First-principles data

Sn3Se4Te2 (P-3m1), uniaxial [11-20] strain of -1.6% by r2SCAN+D3(BJ) => mean transverse strain 0.555 %